First-principles data

monoclinic Zn2Sn2Sb3P (space group C2), at 300 K by r2SCAN+rVV10 → frequency below which phonons contribute 50% of κ_L in 100 nm grains 50 1/cm, frequency below which phonons contribute 90% of κ_L in 100 nm grains 102 1/cm
monoclinic Cu2HfTe3 (space group C2/m), at 600 K by r²SCAN → lattice thermal conductivity along the a axis within a single 100 nm grain 0.73 W m⁻¹ K⁻¹, κ_L ∥ b (within one 100 nm grain) 1.3 W m⁻¹ K⁻¹, c-axis lattice thermal conductivity of a single 100 nm grain 0.60 W m⁻¹ K⁻¹